Q: What does DFT (PBEsol) give for structurally amorphous FeSi2 (melt-quenched, begun with parallel moments) (remark: a learned potential made the glass)?
A: The shortest distance from Fe to the nearest Fe is 2.44 Å, the shortest distance from Fe to the nearest Si is 2.11 Å and the shortest distance from Si to the nearest Si is 2.25 Å.